* SrAgMnAs2 (I-4m2): PBEsol heat of formation -0.47 eV per atom
* MnTiAsP (P3m1, no. 156): PBE crystal density 5.567 g/cc, average nearest-neighbour interatomic distance 2.447 Å, a-axis length 3.489 Å, lattice constant c 5.905 Å, mean bond length between the P site and its 6 nearest neighbours 2.456 Å
* Li4GeSiSe6 (Cm), on the lattice of Li4GeSiS6: HSEsol computed bandgap energy 2.27 eV
* SnSi2O6 (C222, no. 21): r²SCAN CBM effective mass 0.62 m_e
* SnSi5Ge6 (P-4m2, no. 115), +2.25% shear, axes [110] and [001]: GLLB-SC computed min. direct gap 0.575 eV
* YSc2AlN4 (I-4m2, no. 119), +0.75% [100] uniaxial strain: SevenNet-0+D3(BJ) (machine-learned potential) V/N 11.6 Å³/atom
* ZrMoS4 (P-6m2, no. 187): LDA (remark: doubtful) density of states within about 0.2 eV of the Fermi energy 0.195 states/eV per atom
* CsKClI (R3m), +1.12% shear strain between [1-100] and [0001]: PBE low-frequency dielectric constant 6.3
* ordered Cd0.25Zn0.75S0.75Te0.25 (P3m1, no. 156): PET-OMAD-S (machine-learned potential) bulk modulus K 62 GPa
* Zn2Cl3Br (P3m1): PBE+D3(BJ) bulk modulus K 24 GPa
* SnWS2Se2 (P3m1, no. 156): r2SCAN+rVV10 V/N 21.6 Å³/atom
* WTe2, sheet, +0.8% uniaxial strain in its plane, at right angles to a shortest lattice vector: PBEsol strain energy per atom 0.577 meV atom⁻¹, in-plane uniaxial stress (+ tensile, − compressive) 0.741 N/m